{"formula": "m-O2Zr", "case": "O vacancy complexed with a H interstitial defect (V_O–H_i), q = -1, 4-fold coordinated O site, host O–Zr bond lengths 2.15–2.27 Å", "xc": "r2SCAN", "Bader charge on a single Zr atom at 3.3 Å from the defect centre [e]": 2.63, "Bader charge on a single O atom at 3.4 Å from the defect centre [e]": -1.36, "Bader charge on a single O atom at 3.7 Å from the defect centre [e]": -1.36, "O Bader charge (mean of 2 atoms, 4.0 Å from defect centre) [e]": -1.30, "Bader charge on a single Zr atom at 4.4 Å from the defect centre [e]": 2.66}